{"formula": "TiNiSi", "sg": "F-43m", "case": "(110) surface, 9.9 Å film", "xc": "PBE", "γ_surf [J/m2]": 2.4}
{"formula": "wurtzite GaAs(10-10) surface", "case": "thickness t = 3.5 Å", "xc": "PET-OMat-S+D3(BJ) (machine-learned potential)", "γ_surf [J/m2]": 0.6, "experiment": "GaAs (zinc-blende, F-43m): surface energy = 0.86 J/m² ((110) face)"}